α-quartz SiO$_{2}$, Ge$_{Si}$-C$_{Si}$ complex, charge -1, spin 1/2, about C1 symmetry, nucleus: O with 1 Si at 1.60 Å and 1 Ge at 1.81 Å, 1.81 Å from the atom with the most spin by PBEsol on HSE06 geometries (remark: this charge is never the stable one) => Fermi contact hyperfine coupling a$_{iso}$ of ¹⁷O -63.2 MHz, A$_{dip}$(¹⁷O) (A∥ = A$_{iso}$ + 2A_dip) -6.14 MHz, oxygen-17 quadrupole coupling constant (QCC) -5.88 MHz, site spin magnetisation (Voronoi-cell integration) 0.042 electrons
monoclinic HfO2 in P21/c, N on O's site next to Si on Hf's site, charge 0, spin 1/2, on the O site with 4 Hf at a mean 2.20 Å, about C1 symmetry, nucleus: O with 3 Hf at 2.06 to 2.15 Å, 2.39 Å from the atom with the most spin by PBEsol on HSE06 geometries (remark: this charge is never the stable one) => Fermi contact hyperfine coupling a$_{iso}$ of ¹⁷O -41.4 MHz, A$_{dip}$(¹⁷O) (A∥ = A$_{iso}$ + 2A_dip) -30.5 MHz, oxygen-17 quadrupole coupling constant (QCC) -1.84 MHz, site spin magnetisation (Voronoi-cell integration) 0.192 electrons
alpha-Al2O3 in R-3c, Si on Al's site next to interstitial H, charge +1, spin 1/2, about C1 symmetry, nucleus: O with 1 Si at 1.84 Å, 3 Al at 1.91 to 2.01 Å and 1 H at 2.06 Å, 2.06 Å from the atom with the most spin by DD-PBE0 on HSE06 geometries (remark: this charge is never the stable one) => Fermi contact hyperfine coupling a$_{iso}$ of ¹⁷O -43.3 MHz, A$_{dip}$(¹⁷O) (A∥ = A$_{iso}$ + 2A_dip) -7.77 MHz, site spin magnetisation (Voronoi-cell integration) 0.042 electrons
InGaZnO$_{4}$ in P2/m, monoclinic, point defect Os$_{Ga}$, Ga and Zn ordered in rows, charge +3, spin 1, about Cs symmetry, nucleus: O with 1 Os at 1.76 Å and 2 Zn at 2.15 Å, 1.76 Å from the atom with the most spin by DD-PBE0 on HSE06 geometries => Fermi contact hyperfine coupling a$_{iso}$ of ¹⁷O -7.13 MHz, A$_{dip}$(¹⁷O) (A∥ = A$_{iso}$ + 2A_dip) -15.1 MHz, oxygen-17 quadrupole coupling constant (QCC) 6.27 MHz, site spin magnetisation (Voronoi-cell integration) 0.155 electrons
monoclinic Ga$_{2}$O$_{3}$, C$_{O}$-C$_{O}$ complex, charge -1, spin 1/2, on the O site with 3 Ga at a mean 1.87 Å and the O site with 3 Ga at a mean 1.87 Å, about C2h symmetry, nucleus: O with 3 Ga at 1.85 to 1.94 Å, 3.39 Å from the atom with the most spin, mean of 4 alike by DD-PBE0 on HSE06 geometries => Fermi contact hyperfine coupling a$_{iso}$ of ¹⁷O -2.12 MHz, A$_{dip}$(¹⁷O) (A∥ = A$_{iso}$ + 2A_dip) -1.39 MHz, oxygen-17 quadrupole coupling constant (QCC) 5.30 MHz, site spin magnetisation (Voronoi-cell integration) 0.007 electrons
monoclinic ZrO2 in P21/c, vacancy of O next to a vacancy of O, charge +1, spin 1/2, on the O site with 4 Zr at a mean 2.21 Å and the O site with 3 Zr at a mean 2.09 Å, about C1 symmetry, nucleus: O with 4 Zr at 2.14 to 2.30 Å, 6.09 Å from the atom with the most spin by r²SCAN on HSE06 geometries (remark: in a test radical the isotropic part was over 25% off the all-electron value) => Fermi contact hyperfine coupling a$_{iso}$ of ¹⁷O -13.2 MHz, A$_{dip}$(¹⁷O) (A∥ = A$_{iso}$ + 2A_dip) -1.46 MHz
wurtzite ZnO in P63mc, Ru on Zn's site, charge +1, spin 5/2, about C3v symmetry, nucleus: O with 4 Zn at 1.97 to 2.01 Å, 3.19 Å from the atom with the most spin by DD-PBE0 on HSE06 geometries => Fermi contact hyperfine coupling a$_{iso}$ of ¹⁷O -0.51 MHz, A$_{dip}$(¹⁷O) (A∥ = A$_{iso}$ + 2A_dip) -0.41 MHz, oxygen-17 quadrupole coupling constant (QCC) 0.25 MHz, site spin magnetisation (Voronoi-cell integration) 0.008 electrons